Compound, Case, Theory, Remark, Result
pair of neutral Sb and Te atoms in vacuum, "lowest state found, referenced to the free atoms", scalar-relativistic Hartree-Fock, not checked against measurements, two-body interaction energy at 0.35 Å separation 9658.4 eV; two-body interaction energy at 0.4 Å separation 6771.5 eV; two-body interaction energy at 0.45 Å separation 4921.3 eV; two-body interaction energy at 0.5 Å separation 3653.1 eV; two-body interaction energy at 0.6 Å separation 2077.0 eV; two-body interaction energy at 0.7 Å separation 1225.7 eV
homonuclear pair of neutral sodium atoms in isolation, "lowest state found, referenced to the free atoms", scalar-relativistic LDA, not checked against measurements, two-body interaction energy at 1.4 Å separation 5.144 eV; two-body interaction energy at 1.5 Å separation 3.385 eV; two-body interaction energy at 1.6 Å separation 2.244 eV; two-body interaction energy at 1.8 Å separation 0.914 eV; two-body interaction energy at 2 Å separation 0.174 eV; two-body interaction energy at 2.2 Å separation -0.293 eV
pair of neutral K and Ta atoms in vacuum, "lowest state found, referenced to the free atoms", scalar-relativistic Hartree-Fock, "not checked against measurements; lacks spin-orbit coupling, which matters here", two-body interaction energy at 2.8 Å separation 0.589 eV
pair of neutral Ca and Br atoms in vacuum, "lowest state found, referenced to the free atoms", scalar-relativistic r2SCAN, not checked against measurements, two-body interaction energy at 1.2 Å separation 57.92 eV; two-body interaction energy at 1.3 Å separation 39.97 eV; two-body interaction energy at 1.4 Å separation 27.36 eV; two-body interaction energy at 1.5 Å separation 18.06 eV; two-body interaction energy at 1.6 Å separation 11.35 eV; two-body interaction energy at 1.8 Å separation 2.987 eV
pair of neutral C and Rh atoms in vacuum, "lowest state found, referenced to the free atoms", scalar-relativistic PBE0, not checked against measurements, two-body interaction energy at 1 Å separation 24.54 eV; two-body interaction energy at 1.1 Å separation 10.40 eV; two-body interaction energy at 1.2 Å separation 2.359 eV; two-body interaction energy at 1.3 Å separation -2.136 eV; two-body interaction energy at 1.4 Å separation -4.489 eV
an isolated pair of neutral Ne and Mn atoms, "lowest electronic state found, relative to the separate atoms", scalar-relativistic Hartree-Fock, not checked against measurements, two-body interaction energy at 1.5 Å separation 6.049 eV; two-body interaction energy at 1.6 Å separation 4.129 eV; two-body interaction energy at 1.8 Å separation 2.133 eV; two-body interaction energy at 2 Å separation 1.254 eV; two-body interaction energy at 2.2 Å separation 0.802 eV; two-body interaction energy at 2.4 Å separation 0.532 eV
pair of neutral Fe and W atoms in vacuum, "lowest state found, referenced to the free atoms", scalar-relativistic r2SCAN, not checked against measurements, two-body interaction energy at 0.3 Å separation 10526.5 eV; two-body interaction energy at 0.35 Å separation 6973.7 eV; two-body interaction energy at 0.4 Å separation 4711.0 eV; two-body interaction energy at 0.45 Å separation 3274.1 eV; two-body interaction energy at 0.5 Å separation 2340.2 eV; two-body interaction energy at 0.6 Å separation 1258.2 eV
an isolated pair of neutral Se and Rb atoms, "lowest electronic state found, relative to the separate atoms", scalar-relativistic Hartree-Fock, not checked against measurements, two-body interaction energy at 2.2 Å separation 1.581 eV; two-body interaction energy at 2.4 Å separation -0.010 eV